When atomic hydrogen adsorbed on the (111) surface of Ir (Fm-3m, #225) (unreconstructed, with the B step (close-packed, with a triangular microfacet), on the vicinal (332) surface with terraces 12.5 Å wide, one H per 8.1 Å of step, with H at the step, in an hcp hollow, bonded to 1 Ir of the step's edge and 2 Ir of the terrace) is calculated with PBEsol, the height relative to the unrelaxed step edge is 1.03 Å, the signed horizontal distance from the ideal, unrelaxed step edge (downhill positive) is -1.59 Å and the nearest H–Ir separation is 1.84 Å. We ran PBEsol on a foreign Sn atom on the (111) crystal face of Rh (Fm-3m, #225) (unreconstructed, with the B step (close-packed, with a triangular microfacet), on the vicinal (332) surface with terraces 12.3 Å wide, one Sn per 8.0 Å of step, with Sn in place of a step-edge Rh atom) and found that its height relative to the unrelaxed step edge is 0.14 Å, its signed horizontal distance from the ideal, unrelaxed step edge (downhill positive) is 0.03 Å and its nearest Sn–Rh separation is 2.71 Å. When atomic bromine adsorbed on the (111) surface of Cu (Fm-3m, #225) (unreconstructed, with the A step (close-packed, with a square microfacet), on the vicinal (557) surface with terraces 12.4 Å wide, one Br per 7.6 Å of step, with Br at the step, in an fcc hollow, bonded to 1 Cu of the step's edge and 2 Cu of the terrace) is calculated with PBEsol, the height relative to the unrelaxed step edge is 1.95 Å, the signed horizontal distance from the ideal, unrelaxed step edge (downhill positive) is -1.29 Å and the nearest Br–Cu separation is 2.42 Å. When atomic sulfur adsorbed on the (110) surface of Mo (Im-3m, #229) (unreconstructed, with the step along [1-11], on the vicinal (5 4 -1) surface with terraces 11.5 Å wide, one S per 8.1 Å of step, with S at the step, bonded to 2 Mo of the terrace and 1 Mo of the step's foot) is calculated with PBEsol, the height relative to the unrelaxed step edge is -0.46 Å, the signed horizontal distance from the ideal, unrelaxed step edge (downhill positive) is 2.98 Å and the nearest S–Mo separation is 2.41 Å.